amorphous InGaZnO4 (cooled at 3 K/ps), Ga atom (bonded to 4 O; 3.30 Å from the defect) at an O vacancy holding one H (charge -1; as H on metal; the missing O was bonded to 1 In, 1 Ga and 2 Zn; nearest metals Zn at 1.6 Å, Zn at 1.9 Å, Ga at 2.2 Å, In at 2.6 Å and Ga at 3.0 Å) / r2SCAN (remark: not checked against measurements; a learned potential made the glass; metals trap two of the electrons, and in HSE06 such forms are almost never as stable as charge +1; without the cell's charged background, about 0.2 eV higher per unit of positive charge; with the core hole its sign may differ) / initial-state contribution to the Ga 1s binding energy shift from the average over Ga atoms in the defect-free film: -0.16 eV / Ga 1s binding energy shift without final-state effects, relative to the same atom in the absence of the defect: 0.03 eV